Simulation summary

HISS predicts that SnSeTe (space group P-3m1) has a calculated band gap of 0.00 eV.
TM gives YTiSe (space group P4/nmm) a net moment of 0.22 μB per atom.
rVV10 gives SbSeI (space group C2/m) a highest zone-centre vibration of the computed cell of 188.0 cm⁻¹.
r²SCAN predicts that ZnHg3SSeTe2 (space group Cm) has an energy of formation of -0.32 eV per atom.
r²SCAN predicts that BaSrCa2O2Se2 (space group P3m1) has a lowest optical phonon at the zone centre (negative if imaginary) of 52.49 cm⁻¹.
PET-MAD-S 1.6 (machine-learned potential) predicts that Fr2RbH3 (space group I4/mmm) has an energy of formation of -0.13 eV per atom.
GGA-PBEsol predicts that CsRbHOF (space group Cm) has a volume of 22.6 Å³ per atom.
GGA-PBEsol gives Sr3TiAl2O9 (space group P-3m1) a density of states within about 0.4 eV of the Fermi level of 0.561 states/eV per atom, a shear modulus (Hill average) of 98.73 GPa, a Young's modulus (Hill average) of 247.9 GPa, an elastic constant C11 of 301.2 GPa, an elastic constant C12 of 103.8 GPa and an elastic constant C13 of 101.6 GPa.
HSE predicts that LaRh2Zn3 (space group P6/mmm) (+2% [1-100] uniaxial strain, lateral dimensions fixed) has a lowest optical phonon at the zone centre (negative if imaginary) of 81.71 cm⁻¹.
optB86b-vdW predicts that InAl3N3As (space group R3m) ((0001) in-plane biaxial strain of +1.5%) has a density of states within about 0.2 eV of the Fermi level of 0.109 states/eV per atom.
SG4 gives IrPtSn4 (space group P4/mmm) ((001) in-plane biaxial strain of +0.8%) a volume of 21.8 Å³ per atom.
optPBE-vdW predicts that In3AlP2Sb2 (space group Pmm2) has a volume of 29.9 Å³ per atom.
HSE predicts that ordered Ge0.1Si0.9 (space group R3m) has a calculated smallest direct gap of 2.082 eV and a hole mass (harmonic mean over directions) of 0.213 m_e.
HSE gives CrB-type YGe (-3.6% [100] uniaxial strain, lateral dimensions fixed) a calculated band gap of 0.00 eV. As measured, unstrained YGe (Cmcm) has a band gap of 0 eV (metallic, no gap).
r²SCAN predicts that Sc2IrNi3 (space group R-3m) (remark: without LO-TO splitting) has a top optical phonon of 326 cm⁻¹.
optB86b-vdW gives ordered Sn0.6Si0.3Ge0.1 (space group R3m) (ε_[11-20] = -1%, uniaxial) a calculated band gap of 0.00 eV.
rVV10 gives Mo2TiTe6 (space group C2/m) a shear modulus (Hill average) of 17.68 GPa, a Young's modulus (Hill average) of 46.04 GPa and a Poisson's ratio (Hill average) of 0.302.
GGA-PBEsol gives Ti2AgCuAl2 (space group P-6m2) a lowest optical phonon at the zone centre (negative if imaginary) of 93.96 cm⁻¹, a resistivity from phonons at 300 K (in the basal plane) of 115.4 μΩ cm, a resistivity from phonons at 300 K (along c) of 20.93 μΩ cm, an electron-phonon coupling constant λ of 0.527 and an electrons' mean free path at 300 K of 2.402 nm.
LDA gives SrSnSe2 (space group Cm) a calculated smallest direct gap of 0.268 eV.
GGA-PBEsol gives GaAl2BSb4 (space group R3m) a density of states within about 0.2 eV of the Fermi level of 0.037 states/eV per atom, a shear modulus (Hill average) of 32.51 GPa, a Young's modulus (Hill average) of 82.45 GPa, an elastic constant C11 of 102.1 GPa, an elastic constant C12 of 36.40 GPa and an elastic constant C13 of 32.52 GPa.
PBEsol+DMFT predicts that Ti2SSeTe2 (space group Imm2) has a largest lasting moment of a d shell in the paramagnet of 0.020 μB and a largest instantaneous moment of a d shell of 1.541 μB.
LDA predicts that BaLa2O4 (space group Cmcm) (remark: doubtful: it includes the strain energy of another functional's geometry) has an energy of formation of -3.49 eV per atom.
PET-MAD-S 1.6 (machine-learned potential) predicts that Mg2CdZn2O5 (space group R-3m) has a volume of 10.2 Å³ per atom.
MACE-MPA-0+D3(BJ) (machine-learned potential) gives Hg3ZnTe4 (space group Amm2) (at 4 GPa) a volume of 31.1 Å³ per atom.